First-principles data

## amorphous HfO2 surface bearing 6.7 OH groups per nm², reaction C3H9OSi* + H2O → C3H10OSi + OH* at a full inhibitor layer of chlorotrimethylsilane (bound by SiMe3Cl + H* → SiC3H9* + HCl; 2.5 per nm²), simulation cell cross-section 1.19 nm²
ωB97M-V//r²SCAN+rVV10 results
remark: r2SCAN+rVV10 missed its lab check on layers' densities and losses; one patch of a glass that a learned potential made
transition-state energy relative to the adsorbed state: 1.17 eV
transition-state energy referenced to the reactants at infinite separation: 0.15 eV
ΔE_rxn (separated reactants → adsorbed products): -0.11 eV
ΔE_rxn (separated reactants → separated products): 0.55 eV
desorption energy of the gaseous by-product: 0.66 eV

## β-silicon nitride in P6_3/m, hexagonal, N_Si defect, charge -1, C1 symmetry, local vibrational mode: the highest of 2 found about its light atoms, mainly a stretch of N-N
RPBE at r²SCAN's lattice results
remark: the defect has a further local mode, which wasn't calculated; may lie within the host's longitudinal optical band
vibrational frequency in the harmonic approximation: 1105 cm^-1

## substitutional W at the Co site 0.1 Å below the Co/Si-terminated CoSi(100) surface
BEEF-vdW on rescaled rev-vdW-DF2 geometries results
remark: the same calculation in rev-vdW-DF2 missed its lab check on pure metals; the clean slab may be magnetic
formation energy of substitutional W on the Co site, referenced to solid W and ferromagnetic solid Co: 2.06 eV

## copper in Fm-3m, cubic, interstitial B at the dislocation whose line lies at 60° to its 1/2⟨110⟩ Burgers vector, b = 1/2⟨110⟩, ξ ∥ ⟨110⟩, (111) glide plane, defect repeated periodically every 7.6 Å along the line
RPBE on PBEsol geometries results
remark: the same calculation in r2SCAN missed its lab check
defect–dislocation binding energy, positive for attraction: 0.59 eV

## NF3 adsorbed on Ru(0001) bearing a monolayer H overlayer in fcc hollows, undissociated, 0.99 molecules/nm²
r²SCAN+rVV10 results
shortest nonbonded F···Ru distance between adsorbate F and surface Ru: 3.64 Å
largest-magnitude change in F-N bond length on adsorption (signed): 0.002 Å

## the reaction CH2CHCH* → C2H2* + CH2* on Si-terminated NiSi2(111)
RPBE//rev-vdW-DF2 results
remark: not checked against measurements
reaction energy with each species adsorbed separately: 1.16 eV

## isolated neutral As–Hg atom pair, lowest-lying state found, central collision (b = 0), energy in the centre-of-mass frame
scalar-relativistic MP2 results
remark: not checked against measurements
distance of closest approach at 1000 eV: 0.690 Å
distance of closest approach at 3000 eV: 0.508 Å

## CF3C(O)CC(CF3)O* → CC(CF3)O* + CF3CO* on Ir(111)
optB88-vdW//rev-vdW-DF2 results
remark: not checked against measurements
reaction energy with each species adsorbed separately: -0.11 eV

## polar orthorhombic (Pca21) HfO2 with Ce on 12.5% of the cation sites, with the dopants filling adjacent cation planes in turn, normal to the polar phase's c axis, stress-free, Hf28Ce4O64 cell
r²SCAN+rVV10 results
remark: not checked against measurements
isotropic aggregate bulk modulus, (K_V + K_R)/2: 221 GPa
shear modulus G (VRH): 109 GPa

## the gas-phase silylation Ti(CH3)Cl3 + Si2H6 → Ti(SiH3)Cl3 + SiH3CH3
CCSD(T)//ωB97X-D3(BJ) results
remark: not checked against measurements; a lower saddle may exist; its basis overbinds saddles with such heavy atoms, so the barrier is probably too low
activation enthalpy at 298 K relative to the separated reactants on the singlet surface: 147.4 kJ mol⁻¹

## gas-phase atomization of RhF to Rh + F
r²SCAN-D4//ωB97X-D3(BJ) results
remark: not checked against measurements; an electronic state is unsure; a ground state's spin is unsure; an atom's spin-orbit lowering may be too small
BDE(0 K): 4.03 eV

## non-crystalline GeS2, one He atom, at the migration bottleneck of one glass model, centred 2.25 Å from the nearest atom before gas insertion, tightest contact 2.66 Å from guest He to host S
r²SCAN on r²SCAN+rVV10 geometries results
remark: not checked against measurements; a learned potential made the glass
bottleneck energy of the easiest permeation path through the glass, relative to the permeant in vacuum: 0.38 eV
migration energy E_m (deepest site to the peak of the lowest-barrier path across the glass): 0.38 eV